First-principles data

Formula, Space group, System, Functional, Remark, Result, lab value
BaEuO2, "P4/mmm, #123", -, DFT-PBE, -, θD from elastic constants 313.9 K, -
HfO2 (hafnium(IV) oxide), "P42/nmc, #137", "(100) surface, 3.6 Å slab", DFT-PBEsol, -, electron affinity χ 2.25 eV, HfO2 (phase not stated): electron affinity 2.5 eV
TiSiC2, "P3m1, #156", "point defect Fe(Si) (site 4 of 4), substitution level 1/12", DFT (LDA), doubtful: it includes the strain energy of another functional's geometry, ΔE_sub 3.07 eV, -
CoCuGe2, Pmn21, "(100) surface, 7.0 Å film", PET-OMat-S (machine-learned potential), -, surface formation energy 1.28 J/m^2, -
zinc-blende SnGe, -, "(110) surface, H-terminated 6.6 Å slab", DFT-PBE, -, electron affinity χ 3.81 eV, -
Nb4C3N, "P-6m2, #187", -, MACE-MPA-0 (machine-learned potential), -, Voigt–Reuss–Hill shear modulus 90.40 GPa; isotropic Young's modulus in the Voigt–Reuss–Hill (VRH) scheme 247.8 GPa; elastic constant C11 476.0 GPa; elastic constant C12 250.1 GPa; elastic constant C13 208.3 GPa; elastic constant C33 594.3 GPa, -
ScNbGa2, -, "(110) film, ~8 Å thick", DFT-PBE, -, density of states within about 0.2 eV of the Fermi energy 0.750 states/eV per atom, -
Ni8SnGeSi6, "Amm2, #38", -, GFN1-xTB (tight binding), doubtful: it relaxed to a cell whose proportions differ from the given one's by over 8%, maximum zone-centre phonon frequency ω_max of the modelled cell 309.4 1/cm, -
Ni6Ge2P, "P-62m, #189", "(10-10) surface, 15.9 Å slab", DFT-PBEsol, -, density of states within about 0.2 eV of the Fermi energy 0.362 states/eV per atom, -
WMoC2, "P-6m2, #187", -, BLYP, doubtful: it includes the strain energy of another functional's geometry, formation energy per atom -0.21 eV/atom, -
HfSi2C3, "Cmc21, #36", "(110) surface, 9.9 Å slab", HSEsol, -, calculated minimum direct energy gap 1.407 eV, -
LiSr4Mg, "I422, #97", "point defect In(Li), substitution level 1/4", DFT-PBE, -, density of states within about 0.4 eV of the Fermi energy 1.009 states/eV per atom, -
Hf2W2C3, R-3m, "Cl substituting for C (next to 3 Hf and 3 W), 1 in 12", r2SCAN+SOC, -, density of states within about 0.4 eV of the Fermi energy 0.448 states/eV per atom, -
HfZrO4 (hafnium zirconate), "P21, #4", "(100) surface, 10.1 Å slab", HSE06@PBE, -, ionization potential (IP) 8.23 eV, -
Ti2TaNbV2N6, "C2, #5", -, DFT-r2SCAN, -, mean nearest-neighbour (NN) distance of niobium for a coordination number of 6 2.179 Å; mean nearest-neighbour (NN) distance of tantalum for a coordination number of 6 2.138 Å, -
HfTiCo2Sb2, R3m, -, DFT-HSE06, -, calculated bandgap energy 1.46 eV, -